[PET-MAD-S 1.6 (machine-learned potential)] rock-salt SiC in Fm-3m: total-energy difference E − E_P63mc = 795.8 meV per atom
[PBEsol+U] 15R-ZnS (remark: doubtful: it includes the strain energy of another functional's geometry): total-energy difference E − E_P63mc = 0.29 meV per atom